LAK + Landauer transport run on Ta at a (112̄2)[11̄00] STGB in hcp Ru, substituting for Ru, 1.06 solute atoms per nm² (remark: the same calculation in r2SCAN missed its lab check on pure metals' clean boundaries; may not be converged) finished: specific resistance added to the clean boundary's = 0.064 fΩ m², specific resistance = 0.458 fΩ m², mean electron reflection probability = 43.6 %, Landauer conductance per area = 0.9513 ×10¹⁵ S/m²
r2SCAN + Landauer transport run on O at the Σ9 (221)[1-10] symmetric tilt grain boundary in fcc Cu, interstitial, 2.61 solute atoms per nm² (remark: this method missed its lab check on pure metals' clean boundaries) finished: specific resistance added to the clean boundary's = 0.276 fΩ m², specific resistance = 0.524 fΩ m², mean electron reflection probability = 37.4 %, Landauer conductance per area = 0.7135 ×10¹⁵ S/m²
LAK + Landauer transport run on bcc Mo Σ3 (111)[11̄0] symmetric tilt GB with Si at the boundary, substituting for Mo, 1.45 solute atoms per nm² (remark: the same calculation in r2SCAN missed its lab check on pure metals' clean boundaries) finished: specific resistance added to the clean boundary's = 0.139 fΩ m², specific resistance = 0.943 fΩ m², mean electron reflection probability = 52.3 %, Landauer conductance per area = 0.5543 ×10¹⁵ S/m²
LAK + Landauer transport run on symmetric Σ7 (321)[1̄11] tilt grain boundary in RuAl (CsCl structure) decorated with Cl on Al sites, 1.0 solute atoms per nm² (remark: the same calculation in r2SCAN missed its lab check on pure metals' clean boundaries; may not be converged) finished: specific resistance added to the clean boundary's = 0.15 fΩ m², specific resistance = 1.33 fΩ m², mean electron reflection probability = 64.5 %, Landauer conductance per area = 0.4840 ×10¹⁵ S/m²
PBEsol + Landauer transport run on O at the [11̄0]-tilt Σ11 (113) symmetric grain boundary in fcc Rh, interstitial, 2.78 solute atoms per nm² (remark: the same calculation in r2SCAN missed its lab check on pure metals' clean boundaries) finished: specific resistance added to the clean boundary's = 0.094 fΩ m², specific resistance = 0.296 fΩ m², mean electron reflection probability = 40.9 %, Landauer conductance per area = 1.384 ×10¹⁵ S/m²